Calculated properties

Q: What does binary-encounter-Bethe (BEB) theory on G0W0 levels//ωB97X-D3(BJ) give for gaseous PhCF3 (name: trifluoromethylbenzene) (remark: this method missed its lab check)?
A: The peak total electron-impact ionization cross section is 17.7 Å².

Q: What does binary-encounter-Bethe (BEB) theory on Hartree-Fock orbitals with an ωB97M-V threshold give for gaseous CClBr2 (name: dibromochloromethyl radical) (remark: this method missed its lab check)?
A: The peak total electron-impact ionization cross section is 12.3 Å².

Task: estimate the binary-encounter-Bethe (BEB) theory on Hartree-Fock orbitals with an ωB97M-V threshold result for gaseous SeMe (name: methylselenium) (remark: this method missed its lab check).
Answer: peak total electron-impact ionization cross section 7.28 Å²

Task: estimate the binary-encounter-Bethe (BEB) theory on Hartree-Fock orbitals with an ωB97M-V threshold result for gaseous SiMe2Br (name: bromodimethylsilicon) (remark: this method missed its lab check).
Answer: peak total electron-impact ionization cross section 13.2 Å²